diamond cubic Si in Fd-3m, Co on Si's site, charge 0, spin 1/2, about C3v symmetry, nucleus: Si with 1 Co at 2.31 Å and 3 Si at 2.35 Å, 2.31 Å from the atom with the most spin by HSE06 (remark: not fully relaxed; may be spin-contaminated; the isotropic part lacks core polarization) → principal ²⁹Si hyperfine value (smallest in size) -38.9 MHz, principal ²⁹Si hyperfine value (middle in size) -38.9 MHz, principal ²⁹Si hyperfine value (largest in size) -65.3 MHz